[r2SCAN ΔSCF on r2SCAN+rVV10 geometries] bare β-Si₃N₄ (0001) surface, N atom (bonded to 2 H and C, and to Si of the surface) of intact adsorbed aniline, coverage 0.67 per nm² (remark: not checked against measurements; the surface is metastable, as it has a lower form): ΔBE(N 1s) vs. N bonded to 2 H and C in C6H5NH2(g) = 2.03 eV, initial-state part of the N 1s shift (relative to N bonded to 2 H and C in gaseous aniline) = 3.46 eV, final-state (screening) part of the N 1s shift (relative to N bonded to 2 H and C in gaseous aniline) = -1.43 eV
[r2SCAN ΔSCF on r2SCAN+rVV10 geometries] amorphous SiO2 with 4.1 OH per nm², N atom (in a molecule with no bond to the surface; bonded to 2 C and Si; accepting an H bond from O; one of 2 alike) of intact adsorbed SiMe2(NMe2)2, coverage 0.69 per nm² (remark: not checked against measurements; one small patch, and a learned potential made the glass; the surface is metastable, as it has a lower form): N 1s binding energy shift relative to N bonded to 2 C and one Si in gas-phase SiMe2(NMe2)2 = 1.02 eV, initial-state N 1s binding-energy shift vs. N bound to 2 C and Si in gas-phase bis(dimethylamino)dimethylsilane = 1.68 eV, final-state effect on the nitrogen 1s binding energy shift measured from N with 2 C and one Si as bonded neighbours in Me2Si(NMe2)2 vapour = -0.66 eV